AlNiCo2NbTi in C2/m; HSE06; calculated energy band gap 0.0 eV
Cu4HfY in P4/mmm; rev-vdW-DF2; ΔH_f -0.2 eV/atom
ordered BaZn0.5Cd1.5O3 in C2; WC (remark: doubtful: the cell and its end members may not have kept one structure); E_mix (ref. BaZn2O3 and BaCd2O3, both Immm) 15.17 meV atom⁻¹
GaAgZr6 in Pm-3; TM; mean density of states in a window of roughly ±0.2 eV centred on E_F 0.953 states/eV per atom
ZnLiPd4Ca4 in C2/m; PBEsol; mean density of states in a window of roughly ±0.2 eV centred on E_F 0.428 states/eV per atom; modulus of rigidity (Hill average) 27.97 GPa; E_Hill 72.82 GPa; Hill-averaged Poisson ratio 0.302; isotropic aggregate V_P 4.333 km s⁻¹; polycrystalline transverse sound velocity 2.309 km s⁻¹
MAX-phase InZr2N, -0.75% uniaxial deformation along [0001]; HSE06; cell volume per atom 17 A^3/atom
CuNb2Sb3 in P-4m2; LDA; lowest zone-center optical phonon frequency (negative if imaginary) 91.93 1/cm
Cs2AuAs in Cmcm, +1.5% biaxial strain in the (001) plane; r2SCAN (remark: doubtful); mean clamped-ion dielectric constant 6.313; direction-averaged n(0) 2.513